Simulation summary

tetragonal AuInSnTe4 [I-4] by r2SCAN meta-GGA => ρ 6.45 g/cm³, energy above the convex hull of competing phases 14 meV per atom, cohesive energy 2.84 eV per atom
tetragonal LiZnAlAs2 [P-4m2] by HSEsol (remark: without LO-TO splitting) => highest optical phonon frequency at Γ 405 cm⁻¹
orthorhombic Mn2HF3 [C222] by r2SCAN+U => magnetic moment 0.00 μ_B/atom
tetragonal Sc2GaGeO2 [P-4m2] by DFT (PBEsol) => average volume per atom 15.5 A^3/atom
LiPtO(AsO4) [P-1] by HSE06 hybrid DFT => maximum directional lattice thermal conductivity κ_lat at T = 300 K (BTE with HSE06 force constants) 10.73 W/mK
orthorhombic BaSiO3 [P2_12_12_1] by r2SCAN meta-GGA => magnetic moment 0.00 μ_B/atom
rhombohedral KSr2As [R-3m] by r2SCAN+rVV10 => ρ 2.35 g/cm³, energy above the convex hull of competing phases 100 meV per atom, cohesive energy 2.73 eV per atom, density of states at the Fermi level 0.50 per eV per atom
rhombohedral BeGaNS [R3m] by r2SCAN meta-GGA => formation energy from the elements -0.88 eV per atom
hexagonal Ti5PS4 [P-6m2] by DFT (PBEsol) => average volume per atom 14.5 A^3/atom
Cs3Cu2NbTe4I2 [I-42m] by r2SCAN meta-GGA => magnetic moment 0.00 μ_B/atom
orthorhombic Ga9Sb13 [Amm2] by r2SCAN+rVV10 => average volume per atom 30.0 A^3/atom
orthorhombic TiNiB [Cmcm] by r2SCAN, quasi-harmonic to first order => mean linear thermal expansion coefficient at 300 K from r2SCAN 8.1 ×10⁻⁶ K⁻¹, mean linear CTE (300–1000 K, r2SCAN) 9.5 ×10⁻⁶ K⁻¹, average Grüneisen parameter at 300 K (r2SCAN) 1.66, thermal pressure coefficient αK_T at 300 K calculated with r²SCAN 5.19 MPa/K